Ba2CuTeO6 [I4/m], on the lattice of Sr2CuTeO6 by LDA -> density of states within about 0.2 eV of the Fermi level 0.202 states/eV per atom, spin polarisation near the Fermi level -17.30 %, largest spin moment on one atom 0.347 μB
tetragonal Ru2CeSi2 [I4/mmm], (100) in-plane biaxial strain of -1% by PBE -> density of states within about 0.2 eV of the Fermi level 1.058 states/eV per atom, largest spin moment on one atom 0.000 μB